Relaxed structures from a DFT study of Si2H6 adsorbed on Si-terminated tetragonal MoSi2(112) precovered with 1.8 C6H6 per nm²

They can include metastable forms and reference structures, such as a clean host or a free molecule. Learned potentials proposed many of the starting structures, and made any amorphous part.

A slab (C18H24Mo32Si82), relaxed in rev-vdW-DF2 with the first 64 atoms held:
156
Lattice="12.8556 0 0 -0.0108 12.8556 0 0 0 27.5" pbc="T T F"
Si 0.033 0.033 6
Si 6.461 0.033 6
Si 3.244 3.247 6
Si 9.672 3.247 6
Si 0.028 6.461 6
Si 6.456 6.461 6
Si 3.239 9.675 6
Si 9.667 9.675 6
Si 4.03 0.817 6.673
Si 10.458 0.817 6.673
Si 0.814 4.031 6.673
Si 7.242 4.031 6.673
Si 4.025 7.245 6.673
Si 10.453 7.245 6.673
Si 0.808 10.459 6.673
Si 7.236 10.459 6.673
Mo 1.63 1.631 7.321
Mo 8.058 1.631 7.321
Mo 4.841 4.845 7.321
Mo 11.269 4.845 7.321
Mo 1.624 8.059 7.321
Mo 8.052 8.059 7.321
Mo 4.836 11.273 7.321
Mo 11.263 11.273 7.321
Si 5.657 2.445 7.968
Si 12.085 2.445 7.968
Si 2.44 5.659 7.968
Si 8.868 5.659 7.968
Si 5.652 8.873 7.968
Si 12.079 8.873 7.968
Si 2.435 12.087 7.968
Si 8.863 12.087 7.968
Si 0.015 0.015 8.641
Si 6.443 0.015 8.641
Si 3.226 3.229 8.641
Si 9.654 3.229 8.641
Si 0.01 6.443 8.641
Si 6.438 6.443 8.641
Si 3.221 9.657 8.641
Si 9.649 9.657 8.641
Mo 4.042 0.829 9.289
Mo 10.47 0.829 9.289
Mo 0.826 4.043 9.289
Mo 7.253 4.043 9.289
Mo 4.037 7.257 9.289
Mo 10.465 7.257 9.289
Mo 0.82 10.471 9.289
Mo 7.248 10.471 9.289
Si 1.642 1.643 9.937
Si 8.069 1.643 9.937
Si 4.853 4.857 9.937
Si 11.281 4.857 9.937
Si 1.636 8.071 9.937
Si 8.064 8.071 9.937
Si 4.847 11.285 9.937
Si 11.275 11.285 9.937
Si 5.639 2.427 10.609
Si 12.066 2.427 10.609
Si 2.422 5.641 10.609
Si 8.85 5.641 10.609
Si 5.633 8.855 10.609
Si 12.061 8.855 10.609
Si 2.417 12.069 10.609
Si 8.845 12.069 10.609
Mo 0.019 0.018 11.23
Mo 6.445 0.025 11.232
Mo 0.021 6.445 11.233
Mo 3.231 3.235 11.275
Mo 9.652 3.228 11.258
Mo 6.437 6.444 11.254
Mo 9.641 9.649 11.263
Mo 3.22 9.654 11.256
Si 7.223 4.04 11.838
Si 4.019 0.816 11.87
Si 10.455 0.818 11.874
Si 0.815 4.02 11.872
Si 4.028 7.231 11.85
Si 10.44 7.25 11.873
Si 7.241 10.446 11.873
Si 0.81 10.453 11.874
Si 8.083 1.619 12.693
Si 1.619 8.082 12.702
Si 11.27 11.278 12.745
Si 1.646 1.648 12.751
Si 4.837 4.841 12.766
Si 11.282 4.869 12.752
Si 8.054 8.062 12.801
Si 4.857 11.286 12.758
Mo 12.057 2.409 13.132
Mo 12.049 8.842 13.135
Mo 2.399 12.06 13.131
Mo 8.832 12.056 13.135
Mo 5.627 2.396 13.159
Mo 2.393 5.628 13.169
Mo 8.846 5.621 13.151
Mo 5.612 8.849 13.155
Si 0.09 0.09 13.81
Si 6.518 0.079 13.816
Si 0.07 6.522 13.817
Si 6.463 6.458 13.848
Si 3.24 3.24 13.887
Si 9.753 3.216 13.88
Si 3.203 9.745 13.874
Si 9.67 9.679 13.883
Si 7.354 3.83 14.263
Si 3.865 7.33 14.294
Si 4.104 0.591 14.483
Si 10.556 0.578 14.482
Si 0.56 4.118 14.487
Si 10.537 7.067 14.479
Si 0.574 10.556 14.482
Si 7.044 10.556 14.479
C 4.54 0.202 16.427
C 10.992 0.226 16.439
C 0.17 4.55 16.432
C 10.99 6.689 16.423
C 0.217 10.995 16.439
C 6.657 11.007 16.421
H 7.687 7.698 16.456
C 5.966 0.536 16.64
C 12.425 0.534 16.645
C 0.514 5.973 16.645
C 12.434 6.957 16.629
C 0.521 12.43 16.645
C 6.934 12.45 16.628
C 11.578 4.283 16.662
H 4.936 5.155 16.652
C 10.649 5.262 16.663
C 5.226 10.676 16.652
C 11.637 10.693 16.684
C 4.254 11.611 16.654
C 10.682 11.645 16.684
H 6.234 1.589 16.768
H 12.72 1.578 16.767
H 11.265 3.25 16.83
H 9.597 5.008 16.823
H 1.569 6.232 16.771
H 12.757 7.994 16.751
H 4.967 9.626 16.808
H 3.219 11.304 16.816
H 1.564 12.728 16.767
H 7.972 12.766 16.753
H 11.351 9.653 16.855
H 9.642 11.357 16.854
H 3.862 0.862 16.994
H 10.324 0.903 16.998
H 0.827 3.866 16.997
H 10.344 7.379 16.992
H 0.896 10.33 17.001
H 7.339 10.356 16.995
H 7.084 4.082 17.061
Si 6.114 5.107 17.572
Si 7.186 7.185 17.77
H 6.245 8.19 18.351
H 8.352 7.048 18.698
H 5.654 4.666 18.925

A slab (C18H24Mo32Si82), relaxed in rev-vdW-DF2 with the first 64 atoms held:
156
Lattice="12.8556 0 0 -0.0108 12.8556 0 0 0 27.5" pbc="T T F"
Si 0.033 0.033 6
Si 6.461 0.033 6
Si 3.244 3.247 6
Si 9.672 3.247 6
Si 0.028 6.461 6
Si 6.456 6.461 6
Si 3.239 9.675 6
Si 9.667 9.675 6
Si 4.03 0.817 6.673
Si 10.458 0.817 6.673
Si 0.814 4.031 6.673
Si 7.242 4.031 6.673
Si 4.025 7.245 6.673
Si 10.453 7.245 6.673
Si 0.808 10.459 6.673
Si 7.236 10.459 6.673
Mo 1.63 1.631 7.321
Mo 8.058 1.631 7.321
Mo 4.841 4.845 7.321
Mo 11.269 4.845 7.321
Mo 1.624 8.059 7.321
Mo 8.052 8.059 7.321
Mo 4.836 11.273 7.321
Mo 11.263 11.273 7.321
Si 5.657 2.445 7.968
Si 12.085 2.445 7.968
Si 2.44 5.659 7.968
Si 8.868 5.659 7.968
Si 5.652 8.873 7.968
Si 12.079 8.873 7.968
Si 2.435 12.087 7.968
Si 8.863 12.087 7.968
Si 0.015 0.015 8.641
Si 6.443 0.015 8.641
Si 3.226 3.229 8.641
Si 9.654 3.229 8.641
Si 0.01 6.443 8.641
Si 6.438 6.443 8.641
Si 3.221 9.657 8.641
Si 9.649 9.657 8.641
Mo 4.042 0.829 9.289
Mo 10.47 0.829 9.289
Mo 0.826 4.043 9.289
Mo 7.253 4.043 9.289
Mo 4.037 7.257 9.289
Mo 10.465 7.257 9.289
Mo 0.82 10.471 9.289
Mo 7.248 10.471 9.289
Si 1.642 1.643 9.937
Si 8.069 1.643 9.937
Si 4.853 4.857 9.937
Si 11.281 4.857 9.937
Si 1.636 8.071 9.937
Si 8.064 8.071 9.937
Si 4.847 11.285 9.937
Si 11.275 11.285 9.937
Si 5.639 2.427 10.609
Si 12.066 2.427 10.609
Si 2.422 5.641 10.609
Si 8.85 5.641 10.609
Si 5.633 8.855 10.609
Si 12.061 8.855 10.609
Si 2.417 12.069 10.609
Si 8.845 12.069 10.609
Mo 0.018 0.018 11.23
Mo 6.445 0.025 11.232
Mo 0.02 6.445 11.233
Mo 3.231 3.235 11.275
Mo 9.652 3.228 11.258
Mo 6.437 6.444 11.253
Mo 9.641 9.649 11.264
Mo 3.22 9.654 11.256
Si 7.224 4.039 11.84
Si 4.029 7.23 11.85
Si 4.019 0.817 11.87
Si 10.454 0.818 11.874
Si 0.815 4.02 11.872
Si 10.44 7.25 11.873
Si 7.241 10.445 11.873
Si 0.81 10.454 11.874
Si 8.082 1.621 12.695
Si 1.619 8.083 12.702
Si 11.269 11.279 12.744
Si 1.646 1.649 12.752
Si 4.836 4.841 12.766
Si 11.282 4.869 12.753
Si 8.054 8.062 12.802
Si 4.857 11.286 12.758
Mo 12.057 2.409 13.131
Mo 12.049 8.843 13.135
Mo 2.399 12.06 13.131
Mo 8.832 12.056 13.135
Mo 5.627 2.396 13.159
Mo 2.393 5.628 13.168
Mo 8.846 5.621 13.151
Mo 5.612 8.849 13.155
Si 0.089 0.09 13.81
Si 6.518 0.08 13.816
Si 0.07 6.522 13.817
Si 6.46 6.458 13.846
Si 3.24 3.241 13.887
Si 9.751 3.216 13.878
Si 3.203 9.747 13.874
Si 9.67 9.68 13.883
Si 7.35 3.837 14.268
Si 3.858 7.334 14.292
Si 4.104 0.592 14.483
Si 10.555 0.579 14.481
Si 0.558 4.12 14.486
Si 10.537 7.07 14.48
Si 0.572 10.557 14.482
Si 7.044 10.556 14.48
C 4.539 0.204 16.427
C 10.991 0.23 16.438
C 0.169 4.55 16.433
C 10.991 6.691 16.423
H 7.687 7.619 16.419
C 0.217 10.999 16.439
C 6.657 11.012 16.421
C 5.965 0.541 16.639
C 12.424 0.538 16.643
H 4.826 5.217 16.599
C 0.515 5.973 16.646
C 12.436 6.958 16.629
C 0.52 12.434 16.642
C 6.933 12.455 16.626
C 11.577 4.284 16.663
C 10.649 5.264 16.663
C 5.227 10.679 16.653
C 11.637 10.697 16.686
C 4.254 11.614 16.655
C 10.681 11.649 16.686
H 7.971 12.773 16.75
H 6.231 1.593 16.767
H 12.718 1.583 16.763
H 11.263 3.252 16.83
H 9.597 5.011 16.824
H 1.57 6.231 16.774
H 12.759 7.994 16.752
H 4.968 9.629 16.809
H 3.219 11.306 16.817
H 1.563 12.733 16.763
H 11.352 9.657 16.859
H 9.642 11.361 16.858
H 3.86 0.865 16.993
H 10.323 0.908 16.997
H 0.825 3.866 16.997
H 10.346 7.381 16.993
H 0.896 10.335 17.002
H 7.339 10.362 16.997
H 6.887 4.036 17.138
Si 5.963 5.136 17.568
Si 7.159 7.148 17.739
H 6.288 8.217 18.317
H 8.317 6.943 18.665
H 5.423 4.781 18.918

A slab (C18H24Mo32Si82), relaxed in rev-vdW-DF2 with the first 64 atoms held:
156
Lattice="12.8556 0 0 -0.0108 12.8556 0 0 0 27.5" pbc="T T F"
Si 0.033 0.033 6
Si 6.461 0.033 6
Si 3.244 3.247 6
Si 9.672 3.247 6
Si 0.028 6.461 6
Si 6.456 6.461 6
Si 3.239 9.675 6
Si 9.667 9.675 6
Si 4.03 0.817 6.673
Si 10.458 0.817 6.673
Si 0.814 4.031 6.673
Si 7.242 4.031 6.673
Si 4.025 7.245 6.673
Si 10.453 7.245 6.673
Si 0.808 10.459 6.673
Si 7.236 10.459 6.673
Mo 1.63 1.631 7.321
Mo 8.058 1.631 7.321
Mo 4.841 4.845 7.321
Mo 11.269 4.845 7.321
Mo 1.624 8.059 7.321
Mo 8.052 8.059 7.321
Mo 4.836 11.273 7.321
Mo 11.263 11.273 7.321
Si 5.657 2.445 7.968
Si 12.085 2.445 7.968
Si 2.44 5.659 7.968
Si 8.868 5.659 7.968
Si 5.652 8.873 7.968
Si 12.079 8.873 7.968
Si 2.435 12.087 7.968
Si 8.863 12.087 7.968
Si 0.015 0.015 8.641
Si 6.443 0.015 8.641
Si 3.226 3.229 8.641
Si 9.654 3.229 8.641
Si 0.01 6.443 8.641
Si 6.438 6.443 8.641
Si 3.221 9.657 8.641
Si 9.649 9.657 8.641
Mo 4.042 0.829 9.289
Mo 10.47 0.829 9.289
Mo 0.826 4.043 9.289
Mo 7.253 4.043 9.289
Mo 4.037 7.257 9.289
Mo 10.465 7.257 9.289
Mo 0.82 10.471 9.289
Mo 7.248 10.471 9.289
Si 1.642 1.643 9.937
Si 8.069 1.643 9.937
Si 4.853 4.857 9.937
Si 11.281 4.857 9.937
Si 1.636 8.071 9.937
Si 8.064 8.071 9.937
Si 4.847 11.285 9.937
Si 11.275 11.285 9.937
Si 5.639 2.427 10.609
Si 12.066 2.427 10.609
Si 2.422 5.641 10.609
Si 8.85 5.641 10.609
Si 5.633 8.855 10.609
Si 12.061 8.855 10.609
Si 2.417 12.069 10.609
Si 8.845 12.069 10.609
Mo 3.236 3.231 11.232
Mo 3.224 9.661 11.23
Mo 9.651 9.668 11.233
Mo 0.012 0.014 11.256
Mo 6.448 0.019 11.275
Mo 9.655 3.229 11.254
Mo 0.002 6.435 11.263
Mo 6.436 6.441 11.258
Si 7.25 4.013 11.839
Si 4.03 0.806 11.87
Si 10.444 0.821 11.85
Si 0.801 4.036 11.873
Si 4.026 7.241 11.874
Si 10.458 7.232 11.873
Si 0.803 10.461 11.873
Si 7.226 10.46 11.872
Si 4.829 4.87 12.693
Si 1.63 8.066 12.745
Si 11.287 11.268 12.702
Si 8.053 1.627 12.766
Si 1.642 1.653 12.758
Si 11.272 4.847 12.801
Si 8.076 8.072 12.751
Si 4.853 11.289 12.751
Mo 2.41 5.629 13.135
Mo 5.616 8.845 13.132
Mo 12.049 8.843 13.135
Mo 2.408 12.051 13.131
Mo 5.607 2.415 13.159
Mo 12.061 2.406 13.155
Mo 8.83 5.637 13.15
Mo 8.832 12.039 13.169
Si 3.289 3.305 13.816
Si 9.669 3.254 13.848
Si 3.296 9.732 13.81
Si 9.728 9.717 13.817
Si 6.453 0.029 13.887
Si 0.032 6.465 13.883
Si 6.425 6.541 13.88
Si 0.092 12.853 13.874
Si 10.542 0.658 14.293
Si 7.04 4.143 14.264
Si 3.8 0.894 14.484
Si 0.908 3.843 14.479
Si 3.784 7.344 14.482
Si 10.277 7.328 14.479
Si 0.905 10.226 14.482
Si 7.324 10.204 14.487
C 3.408 1.331 16.428
C 1.357 3.458 16.42
C 3.434 7.781 16.439
C 9.9 7.779 16.423
C 7.757 9.81 16.432
C 1.347 9.872 16.439
H 10.886 4.49 16.465
H 8.4 1.696 16.649
C 3.742 2.757 16.641
C 2.8 3.735 16.629
C 3.742 9.214 16.644
C 10.166 9.223 16.629
C 2.783 10.176 16.643
C 9.179 10.157 16.645
C 1.962 1.055 16.654
C 1.026 2.026 16.651
C 8.473 7.435 16.662
C 1.998 7.482 16.685
C 1.045 8.437 16.685
C 7.493 8.362 16.661
H 1.655 0.02 16.816
H 12.832 1.767 16.807
H 4.794 3.025 16.77
H 3.115 4.773 16.754
H 8.221 6.383 16.822
H 6.46 8.047 16.829
H 4.787 9.509 16.765
H 11.202 9.548 16.751
H 3.08 11.22 16.764
H 9.437 11.212 16.772
H 1.71 6.442 16.857
H 0.006 8.151 16.857
H 4.068 0.653 16.995
H 0.706 4.139 16.994
H 4.112 7.113 16.999
H 10.591 7.134 16.991
H 7.073 10.465 16.999
H 0.683 10.551 17.001
H 7.285 3.819 17.075
Si 8.329 2.866 17.578
Si 10.385 3.979 17.78
H 11.409 3.059 18.36
H 10.223 5.142 18.707
H 7.899 2.388 18.929

A slab (C18H18Mo32Si80), relaxed in rev-vdW-DF2 with the first 64 atoms held:
148
Lattice="12.8556 0 0 -0.0108 12.8556 0 0 0 27.5" pbc="T T F"
Si 0.033 0.033 6
Si 6.461 0.033 6
Si 3.244 3.247 6
Si 9.672 3.247 6
Si 0.028 6.461 6
Si 6.456 6.461 6
Si 3.239 9.675 6
Si 9.667 9.675 6
Si 4.03 0.817 6.673
Si 10.458 0.817 6.673
Si 0.814 4.031 6.673
Si 7.242 4.031 6.673
Si 4.025 7.245 6.673
Si 10.453 7.245 6.673
Si 0.808 10.459 6.673
Si 7.236 10.459 6.673
Mo 1.63 1.631 7.321
Mo 8.058 1.631 7.321
Mo 4.841 4.845 7.321
Mo 11.269 4.845 7.321
Mo 1.624 8.059 7.321
Mo 8.052 8.059 7.321
Mo 4.836 11.273 7.321
Mo 11.263 11.273 7.321
Si 5.657 2.445 7.968
Si 12.085 2.445 7.968
Si 2.44 5.659 7.968
Si 8.868 5.659 7.968
Si 5.652 8.873 7.968
Si 12.079 8.873 7.968
Si 2.435 12.087 7.968
Si 8.863 12.087 7.968
Si 0.015 0.015 8.641
Si 6.443 0.015 8.641
Si 3.226 3.229 8.641
Si 9.654 3.229 8.641
Si 0.01 6.443 8.641
Si 6.438 6.443 8.641
Si 3.221 9.657 8.641
Si 9.649 9.657 8.641
Mo 4.042 0.829 9.289
Mo 10.47 0.829 9.289
Mo 0.826 4.043 9.289
Mo 7.253 4.043 9.289
Mo 4.037 7.257 9.289
Mo 10.465 7.257 9.289
Mo 0.82 10.471 9.289
Mo 7.248 10.471 9.289
Si 1.642 1.643 9.937
Si 8.069 1.643 9.937
Si 4.853 4.857 9.937
Si 11.281 4.857 9.937
Si 1.636 8.071 9.937
Si 8.064 8.071 9.937
Si 4.847 11.285 9.937
Si 11.275 11.285 9.937
Si 5.639 2.427 10.609
Si 12.066 2.427 10.609
Si 2.422 5.641 10.609
Si 8.85 5.641 10.609
Si 5.633 8.855 10.609
Si 12.061 8.855 10.609
Si 2.417 12.069 10.609
Si 8.845 12.069 10.609
Mo 0.019 0.019 11.23
Mo 6.445 0.026 11.233
Mo 0.021 6.444 11.233
Mo 3.232 3.234 11.275
Mo 9.651 3.228 11.256
Mo 6.437 6.442 11.256
Mo 9.641 9.649 11.263
Mo 3.22 9.654 11.256
Si 7.227 4.034 11.849
Si 4.029 7.23 11.849
Si 4.019 0.818 11.872
Si 10.453 0.819 11.873
Si 0.815 4.019 11.872
Si 10.44 7.25 11.872
Si 7.242 10.446 11.871
Si 0.81 10.453 11.873
Si 8.082 1.624 12.701
Si 1.618 8.082 12.7
Si 11.271 11.279 12.743
Si 1.647 1.648 12.755
Si 4.837 4.84 12.761
Si 11.281 4.867 12.754
Si 8.055 8.061 12.795
Si 4.858 11.285 12.754
Mo 12.056 2.409 13.13
Mo 12.049 8.842 13.135
Mo 2.399 12.058 13.13
Mo 8.834 12.056 13.134
Mo 5.626 2.395 13.168
Mo 2.392 5.628 13.168
Mo 8.845 5.62 13.151
Mo 5.613 8.85 13.151
Si 0.09 0.089 13.809
Si 6.524 0.074 13.816
Si 0.071 6.521 13.816
Si 3.238 3.239 13.885
Si 9.742 3.214 13.875
Si 6.461 6.466 13.855
Si 3.206 9.744 13.874
Si 9.673 9.679 13.88
Si 7.33 3.862 14.289
Si 3.857 7.334 14.289
Si 4.122 0.557 14.487
Si 10.559 0.581 14.482
Si 0.561 4.116 14.486
Si 10.541 7.061 14.475
Si 7.061 10.542 14.473
Si 0.577 10.555 14.481
C 4.555 0.158 16.431
C 11.005 0.233 16.438
C 0.16 4.546 16.43
C 10.973 6.679 16.421
C 0.23 11 16.437
C 6.68 10.975 16.419
C 5.978 0.499 16.647
C 12.44 0.54 16.636
C 0.498 5.97 16.648
C 12.415 6.951 16.636
C 0.535 12.435 16.636
C 6.951 12.418 16.633
C 11.568 4.274 16.654
C 10.635 5.249 16.655
C 5.252 10.635 16.656
C 11.65 10.7 16.689
C 4.275 11.566 16.656
C 10.696 11.653 16.689
H 6.24 1.553 16.776
H 12.736 1.585 16.751
H 11.259 3.24 16.82
H 9.584 4.996 16.813
H 1.551 6.233 16.779
H 12.734 7.988 16.763
H 5 9.583 16.814
H 3.242 11.255 16.823
H 1.58 12.732 16.751
H 7.987 12.739 16.758
H 11.364 9.661 16.864
H 9.658 11.365 16.865
H 3.873 0.813 17
H 10.341 0.912 17
H 0.816 3.864 16.998
H 10.318 7.364 16.986
H 0.91 10.337 16.999
H 7.368 10.322 16.983
